| crystal | symmetry | case | theory | remark | result |
|---|---|---|---|---|---|
| bare β-Si3N4(0001) | - | reaction ZrCl4 → ZrCl3* + Cl* (dissociative adsorption), simulation box cross-sectional area: 1.50 nm2 | r2SCAN+rVV10 | other bonds change too; charges from the smooth valence density | Bader charge summed over the atoms from the gas phase, transition state -0.26 e |
| IrSi | Pnma | interstitial Cu | DFT-r2SCAN | - | net Bader charge of copper -0.25 e; μ(Cu) 0 μ_B; Ω_rel 11.5 Å³; d_min(Cu-Si) 2.20 Å; d_min(Cu-Ir) 2.52 Å |
| V_As near the HfO2/GaAs(110) interface | - | interface 1, upper (110) surface of GaAs adjoining HfO2: site 3.1 Å within GaAs, bonded to 4 Ga | HISS | one site in one model; the defect moves or rebonds away from this site; not converged with the cell's size; the same calculation in HSE06 missed its lab check | ε(-1/-3) − E_VBM, GaAs 1.29 eV |
| amorphous InGaZnO4 (bare surface) | - | etch step F2(g) → F (on 1 O) + F (on 2 Zn) (F2 breaking its F-F bond), simulation box with 1.16 nm² in-plane area | r2SCAN+rVV10 | one patch of a glass that a learned potential made | change in zero-point energy upon adsorption, before reaction 0.02 eV |
| Ga dangling bond (backed by three N) with added NH2 near the interface of Al2O3 on Al0.25Ga0.75N(0001) | - | 0.8 Å deep in Al0.25Ga0.75N, interface 1, Ga-face (0001) Al0.25Ga0.75N/Al2O3 | HISS | one site in one model; a metastable level in HSE06; a lower structure may be missing; the passivant also bonds to other atoms; its depth differs with its charge; the same calculation in HSE06 missed its lab check | ε(+2/+1) − E_VBM, Al0.25Ga0.75N 1.11 eV; ε(+1/0) − E_VBM, Al0.25Ga0.75N 1.07 eV |
| SiCl(CH3)3* → SiCl(CH3)2* + CH3* on W(110) | - | - | rev-vdW-DF2 | this method missed its lab check; the path may rise further; a lower path, on which other bonds change too, may exist; only an estimate, as no saddle converged; further bonds break past the saddle | barrier height from the adsorbed reactant to the transition state 0.72 eV; transition-state energy referenced to the vapor-phase reactant 0.06 eV |
| alpha-quartz SiO2 | #154 | S_O–S_O center, charge +1, spin 1/2, about C2 symmetry, nucleus: Si with 3 O at 1.59 to 1.60 Å and 1 S at 2.15 Å, 2.15 Å from the atom with the most spin, mean of 2 alike | PBEsol on HSE06 geometries | the isotropic part lacks core polarization | A_iso(²⁹Si) -0.44 MHz; anisotropic ²⁹Si hyperfine constant b (A∥ = a + 2b) -1.03 MHz |
| silicon (111) terminated atop every surface silicon atom by hydrogen, with 5.2 hydrogen per nm² exchanged for bromine | - | one impact of a neutral 25 eV Ar atom, θi = 0°, b = 0.73 Å from Br at +2.2 Å and 0.72 Å from Si at 0 Å relative to the top, T_slab = 0 K, at max force on the projectile | HSE06 on r2SCAN geometries | not checked against measurements; one trajectory, not a mean | potential energy referenced to the undisturbed surface and a distant projectile 14.75 eV |
| Rh(C2H4)2Cp adsorbed on Rh(211) precovered with 7.9 NH per nm² | - | slab area 1.78 × 10⁻¹⁴ cm² per cell | optB88-vdW//rev-vdW-DF2 | the same calculation in rev-vdW-DF2 missed its lab check on clean surfaces; it binds differently on the clean surface | E_ads − E_ads(clean surface), positive if weaker 1.86 eV |
| 3C-SiC | - | Au_Si defect, total magnetization (μB): 2 for q = -1, 1 for q = -2 | HISS | the spin is unsure; this method missed its lab check | ε(−/2−) − Ev 2.48 eV; Ec − ε(−/2−) 0.27 eV |
| V_O near the SiO2/Si(111) interface | - | layer: amorphous SiO2, distance from interface 1: 2.4 Å, bonded atoms: 2 Si | TASK | one site in one model; one charge is only metastable; its rebonding leaves an atom further out short of a bond; the same calculation in HSE06 missed its lab check | defect level (+2/0) above EV of silicon -0.96 eV |
| clean m-WO3(001) | - | etch step SOCl2(g) → 2 Cl (each on 1 W) + SO (on 1 O) (SOCl2 breaking its S-Cl bond), periodic surface cell, 1.08 nm² in area | r2SCAN+rVV10 | not checked against measurements | barrier height measured from the adsorbed state 0.58 eV; transition-state energy relative to the separated reactants -0.09 eV; reverse reaction barrier 0.61 eV; overall barrier height, max(Ej − Ei) for state j after state i 0.58 eV |
| α-Al2O3 | - | Ga_Al–Ga_Al center, defect charge +1, electron spin 1/2, point symmetry ~C1 | DD-PBE0 on HSE06 geometries | - | total net spin on aluminum atoms -0.02 electrons; total net spin on gallium atoms 0.00 electrons; total net spin on oxygen atoms 1.02 electrons |
| bixbyite Y2O3 | - | Zr_Y–Ca_Y center, charge +1, spin 1/2, on the Y site with 6 O at a mean 2.28 Å and the Y site with 6 O at a mean 2.28 Å, about C1 symmetry, nucleus: O with 4 Y at 2.22 to 2.37 Å, 2.98 Å from the atom with the most spin | r2SCAN on HSE06 geometries | - | oxygen-17 quadrupole coupling constant (QCC) 1.30 MHz; net spin within the atom's Voronoi cell 0.067 electrons |
| an O vacancy in amorphous In-Hf-Zn oxide (In:Hf:Zn = 3:1:2) | - | mean over 3 sites with 2 In + 2 Zn around the O site | DFT-HSE06 | a learned potential made the glass; probably too shallow; leaves out levels buried in the valence band; some of its traps are shallow in r2SCAN, and may ionise in a larger cell | filled KS defect level referenced to the conduction-band minimum, charge 0 -1.26 eV |
| reaction Cu(P(CH3)3)(Cp)* → Cu(Cp)* + P(CH3)3* on Al-terminated θ-CuAl2(001) precovered with 6.0 C2H5 per nm² | - | slab area 1.83 × 10⁻¹⁴ cm² per cell | rev-vdW-DF2 | the surface itself rearranges; the layer rearranges into a higher form than its reference, and a lower one may exist; the search may have missed a lower arrangement of the layer; getting through the layer probably has a higher barrier | r(Cu···P) of the scissile bond in the transition structure 2.98 Å; magnitude of the imaginary frequency at the transition state in the rigid-slab approximation 29 cm-1; q_ads(TS), net Bader charge -0.43 e; ZPE correction to the forward barrier -0.02 eV |